{"compound": "Au₆Cu", "space_group": "P4/mmm, No. 123", "method": "DFT (r2SCAN)", "11 component of the elastic stiffness tensor in Voigt notation [GPa]": 149, "12 component of the elastic stiffness tensor in Voigt notation [GPa]": 145, "13 component of the elastic stiffness tensor in Voigt notation [GPa]": 119, "33 component of the elastic stiffness tensor in Voigt notation [GPa]": 166, "44 component of the elastic stiffness tensor in Voigt notation [GPa]": 35.6, "66 component of the elastic stiffness tensor in Voigt notation [GPa]": 56.0}
{"compound": "Br₆CsRb₅", "space_group": "C2/m, No. 12", "method": "r²SCAN+rVV10", "dE_g/dP [meV/GPa]": 169, "computed change in band gap per unit volumetric strain [eV]": -2.59, "computed aV (lowest direct gap) [eV]": -2.59, "bulk modulus [GPa]": 15.3}
{"compound": "NiPtSc₂", "space_group": "Fm3̄m, No. 225", "method": "DFT (r2SCAN)", "absorption cross section per unit volume of a small sphere in water from 400 to 700 nm [μm²/μm³]": 24, "absorption cross section per unit volume of a small sphere in water from 700 to 1350 nm [μm²/μm³]": 8.0}
{"compound": "Ca6CuGa5", "space_group": "Cmmm", "method": "DFT (r2SCAN)", "plasma frequency ωp [eV]": 5.11, "rms electron group velocity at EF [×10⁵ m/s]": 6.83, "electrical resistivity times electron MFP [×10⁻¹⁶ Ω m²]": 14.0, "minimum unscreened plasma frequency [eV]": 4.66, "maximum plasma frequency [eV]": 5.33, "resistivity × MFP along the best axis [×10⁻¹⁶ Ω m²]": 12.8}
{"compound": "Sm4MgRh", "space_group": "F-43m", "method": "DFT (r2SCAN)", "imaginary part of the interband dielectric function at 0.5 eV": 90, "imaginary part of the interband dielectric function at 0.75 eV": 60, "imaginary part of the interband dielectric function at 1 eV": 47, "imaginary part of the interband dielectric function at 1.25 eV": 28, "imaginary part of the interband dielectric function at 1.5 eV": 22, "imaginary part of the interband dielectric function at 2 eV": 22}
{"compound": "C9H9ClCuN5", "space_group": "P-1", "method": "r²SCAN+rVV10", "occupation n_1s per H atom": 0.7, "DOS-weighted average of E − E_VBM over occupied H 1s states [eV]": -6.11, "occupation n_3p per Cl atom": 5.7, "DOS-weighted average of E − E_VBM over occupied Cl 3p states [eV]": -1.69}
{"compound": "As₂BaRh", "space_group": "Fmm2, No. 42", "method": "DFT (r2SCAN)", "mean imaginary part of the interband dielectric function from 800 to 2500 nm": 18}
{"compound": "CaMg₃Sn₂", "space_group": "C2/m, No. 12", "method": "DFT (r2SCAN)", "Mg–Sn nearest-neighbor distance [Å]": 2.77, "Ca–Sn nearest-neighbor distance [Å]": 3.41}
{"compound": "Rh₂Ti", "space_group": "Cmmm, No. 65", "method": "DFT (r2SCAN)", "plasma frequency ωp [eV]": 4.80, "rms electron group velocity at EF [×10⁵ m/s]": 4.30, "electrical resistivity times electron MFP [×10⁻¹⁶ Ω m²]": 9.85, "minimum unscreened plasma frequency [eV]": 3.55, "maximum plasma frequency [eV]": 5.57, "resistivity × MFP along the best axis [×10⁻¹⁶ Ω m²]": 7.49}
{"compound": "VAl8", "space_group": "I4/mmm", "method": "DFT (r2SCAN)", "V–Al nearest-neighbor distance [Å]": 2.75, "shortest Al–Al distance [Å]": 2.76}
{"compound": "BiF₃N₂", "space_group": "P2₁/m, No. 11", "method": "r²SCAN+rVV10", "computed bandgap [eV]": 5.3}
{"compound": "Ga₂NiRu", "space_group": "Fm3̄m, No. 225", "method": "DFT (r2SCAN)", "absorption cross section per unit volume of a small sphere in water from 400 to 700 nm [μm²/μm³]": 17, "absorption cross section per unit volume of a small sphere in water from 700 to 1350 nm [μm²/μm³]": 7.2}